Crystal; Space group; System; Method; Remark; Result
InGa₂Sn (101) surface; P4/nmm; 12.3 Å thick layer; r2SCAN-L; doubtful; density of states within about 0.2 eV of the Fermi level 0.462 states/eV per atom
Br₂ICl; C2/m; -; r2SCAN+D3(BJ); -; electron effective mass 1.52 m_e